Simulation summary

MoO(C2H4)Cl3/Mo(110) adsorption system
functional: r²SCAN+rVV10//rev-vdW-DF2
remark: the same calculation in rev-vdW-DF2 missed its lab check; some starts fell apart, so it may be short-lived
ΔEf (vs. Mo(s), CH4(g), HCl(g), H2O(g), H2(g)): -4.74 eV

CHCHCHCHCH adsorbed on O-precovered Rh(111) with 9.9 O atoms per nm², slab cell with a surface area of 1.01 nm²
functional: RPBE//rev-vdW-DF2
remark: the same calculation in rev-vdW-DF2 missed its lab check on clean surfaces; the layer rearranges into a higher form than its reference, and a lower one may exist; the search may have missed a lower arrangement of the layer
ΔE_form (ref. CH4(g) and H2(g)): 8.89 eV
E_ads − E_ads(clean surface), positive if weaker: 2.88 eV

nitrogen substituting for oxygen in amorphous InGaZnO4 generated with a cooling rate of 270 K/ps, O site originally coordinated by Zn (1.93 Å) and two In (2.06, 2.13 Å), EF at the CBM, referenced to ½N2 and ½O2
functional: r²SCAN
remark: a learned potential made the glass; not checked against measurements, and a related check on crystals missed; a single hole may be bound too weakly; one site in one model
formation energy in charge state 0: 4.58 eV

atomic Ru adsorbed on Ru(0001) precovered with 5.9 N per nm², 1.02 nm² cell
functional: optB88-vdW//rev-vdW-DF2
remark: the same calculation in rev-vdW-DF2 missed its lab check on clean surfaces
formation energy relative to Ru(s): 1.60 eV
E_ads − E_ads(clean surface), positive if weaker: 0.34 eV

[CH3][N]1[Si]2[N]([CH3])[C]12[CH3] adsorbed on Ir(111)
functional: optB88-vdW//rev-vdW-DF2
remark: the same calculation in rev-vdW-DF2 missed its lab check
E_f (vs. CH4(g), NH3(g), SiH4(g), H2(g)): 1.08 eV

O_i in a-In-Zn-O (In:Zn = 1:1), site hosting a peroxide (O₂²⁻) unit at defect charge 0, one O lying 2.16 and 2.16 Å from two In, the other 2.01 Å from Zn and 2.23 Å from In, electron chemical potential at the CBM, ½O2 reference state
functional: r²SCAN
remark: a learned potential made the glass; not checked against measurements, and a related check on crystals missed; one site in one model
formation energy in charge state 0: 0.50 eV
formation energy in charge state -2: -0.29 eV

CH2C(O)CHC(O)O/Cu(111) adsorption system
functional: optB88-vdW//rev-vdW-DF2
remark: the same calculation in rev-vdW-DF2 missed its lab check
formation energy referenced to gas-phase CH4, H2O and H2: 5.80 eV

CH3CH(C)NCHCNC(CH)CH2/Ni(111) adsorption system
functional: RPBE//rev-vdW-DF2
remark: the same calculation in rev-vdW-DF2 missed its lab check
formation energy referenced to gas-phase CH4, NH3 and H2: 13.63 eV

SiCl2F* on the Si-terminated hexagonal MoSi2(10-11) surface
functional: optB88-vdW//rev-vdW-DF2
remark: the same calculation in rev-vdW-DF2 missed its lab check
E_f (vs. HF(g), SiH4(g), HCl(g), H2(g)): -3.68 eV

CH3NCH adsorbed on the Al/Ni-terminated NiAl(110) surface
functional: rev-vdW-DF2
remark: this method missed its lab check
formation energy referenced to gas-phase CH4, NH3 and H2: 2.13 eV

CHNH on the Si-terminated (021) facet of TiSi2 in the C49 structure (axis convention a < c < b)
functional: optB88-vdW//rev-vdW-DF2
remark: the same calculation in rev-vdW-DF2 missed its lab check
formation energy referenced to gas-phase CH4, NH3 and H2: 0.98 eV